Simulation summary

rhombohedral Sc2Co3Ir (#166) by r²SCAN -> relative change in magnetic moment per unit volumetric strain, (dM/M)/(dV/V) 0.94, bulk modulus 159 GPa
monoclinic Ba2VBr6 (#14) by r²SCAN+U+rVV10 -> Ba 5p electron count per atom (filled states) 6.0, occupied Ba 5p band center relative to the valence band maximum -12.63 eV, V 3d electron count per atom (filled states) 3.7, occupied V 3d band center relative to the valence band maximum -0.74 eV, Br 4p electron count per atom (filled states) 5.7, occupied Br 4p band center relative to the valence band maximum -2.74 eV